Computed values

| compound | symmetry | case | method | remark | magnetic moment [μ_B/atom] |
|---|---|---|---|---|---|
| MoCr | - | (110) film, about 10 Å thick, with Fe for the outermost Cr | WC | doubtful | 0.1 |
| tetragonal Fe4Co3Pd | #139 | (1 0 0) surface plane, 9.6 Å slab | DFT (r2SCAN) | - | 2.3 |
| tetragonal CoPtNi2 | #119 | (1 0 0) surface plane, 9.0 Å slab | DFT (r2SCAN) | - | 1.0 |
| monoclinic FePdNi4 | #12 | (1 0 0) surface plane, 15.1 Å slab | HSEsol | - | 1.1 |
| FeCo6Ga5 | Cmmm | (010) surface, 12.1 Å film | hybrid DFT (HSE06) | doubtful: the cells may be in different spin or electronic states, so their differences needn't come from the stated change | 1.0 |
| tetragonal ZrNbMn2 | #123 | (1 1 0) surface plane, 6.5 Å slab | optPBE-vdW | - | 0.6 |
| Ca2VO4 | - | (010) film, about 14 Å thick (on the ordered crystal's own axes), with Sr for the outermost Ca | DFT (PBEsol) | - | 0.1 |
| trigonal RhCo3Ni2 | #156 | - | PBEsol+SOC | - | 1.1 |